Simulation summary

NiCo (#187), point defect Au<sub>Ni</sub>, dopant: Au, 12.5% / DFT (PBEsol) / lattice parameter a: 2.483 Å / lattice parameter c: 4.058 Å / mean distance between the dopant and its 12 nearest neighbours: 2.539 Å / ΔV/V (per-atom volumes): 4.244 %
AuLa<sub>3</sub>S<sub>6</sub> (#2), (110)-oriented surface, film 7.1 angstroms in thickness / hybrid DFT (HSE06) / average nearest-neighbor distance ⟨d<sub>NN</sub>⟩: 2.565 Å / extent of the slab's atomic coordinates along the surface normal: 6.172 Å / shortest interatomic distance d<sub>min</sub>: 2.373 Å
NiFe<sub>3</sub>Ta<sub>2</sub> (#166), point defect W<sub>Ta</sub>, on 1 of 8 sublattice sites / DFT (PBEsol) / lattice parameter a: 4.686 Å / lattice parameter c: 11.75 Å / mean distance between the dopant and its 16 nearest neighbours: 2.787 Å / ΔV/V (per-atom volumes): -0.600 %
Ni<sub>3</sub>Ru<sub>5</sub> (#187), (11-20)-oriented surface, film 5.3 angstroms in thickness / SevenNet-0 (machine-learned potential) / surface energy: 2.62 J/m^2
PdCsCl<sub>3</sub> (#72) / DFT (r2SCAN) / calculated direct gap E<sub>g</sub>,dir: 1.736 eV
Hf<sub>2</sub>Cu<sub>2</sub>In<sub>2</sub>Se<sub>5</sub>S (#6) / PET-OMat-S (machine-learned potential) / bulk modulus B: 36 GPa
V6RhCo (Pm-3), neutral Rh vacancy, 32-atom cell, from the pure elements / hybrid DFT (HSE06) (remark: doubtful: it includes the strain energy of another functional's geometry) / defect formation enthalpy ΔH<sub>f</sub>: 5.57 eV
AlBNP (#156), (11-20)-oriented surface, film 7.9 angstroms in thickness / hybrid DFT (HSE06) / average nearest-neighbor distance ⟨d<sub>NN</sub>⟩: 1.704 Å / extent of the slab's atomic coordinates along the surface normal: 6.808 Å / shortest interatomic distance d<sub>min</sub>: 1.406 Å
Zn<sub>3</sub>Cu<sub>2</sub>PtHf<sub>3</sub> (#157), point defect C<sub>i</sub> (q = 0), calculated in a cell of 27 atoms / r2SCAN-L / density of states N(E) averaged over approximately E<sub>F</sub> ± 0.4 eV: 0.603 states/eV per atom
quadruple perovskite Mn<sub>4</sub>Cu<sub>3</sub>CaO<sub>12</sub>, point defect Vac<sub>Cu</sub> (q = 0), supercell size: 40 atoms, reference: pure elements / DFT (PBEsol) / defect formation enthalpy ΔH<sub>f</sub>: 2.46 eV
GdKTe<sub>2</sub> (#166), point defect H<sub>i</sub> (q = 0), calculated in a cell of 28 atoms / TASK / largest local spin magnetic moment μ<sub>spin</sub>: 6.870 μ_B
MoTaS<sub>2</sub>Se<sub>2</sub>, 2D slab / DFT (PBEsol) / density of states N(E) averaged over approximately E<sub>F</sub> ± 0.4 eV: 0.521 states/eV per atom
Ti2NbIn (Cmcm) / HSE12s / calculated electronic band gap: 0.00 eV
AlNiHf (#189), point defect Au<sub>Ni</sub> (6-fold site), on 1 of 9 sublattice sites / DFT (r2SCAN) / substitution energy E<sub>sub</sub>: 0.74 eV
CoMnGe (#194), (10-10)-oriented surface, film 7.0 angstroms in thickness / DFT (r2SCAN) (remark: doubtful) / surface energy: 1.79 J/m^2
Ni<sub>2</sub>PtZr<sub>2</sub> (#127), point defect Au<sub>Pt</sub>, on 1 of 6 sublattice sites / DFT (LDA) / density of states N(E) averaged over approximately E<sub>F</sub> ± 0.4 eV: 0.685 states/eV per atom